We ran DFT (LDA) on ordered In0.4Ga0.2Al0.4As(010) surface in Cm (8.3 Å film) and found that its conduction band minimum below the vacuum level is 4.26 eV.

When a neutral Y-on-La antisite in LaYAl2O6 in R32 (40-atom cell) is calculated with DFT-PBE, the average displacement of first-nearest-neighbor atoms away from the defect site is -0.105 Å and the largest displacement magnitude among host-lattice atoms is 0.105 Å.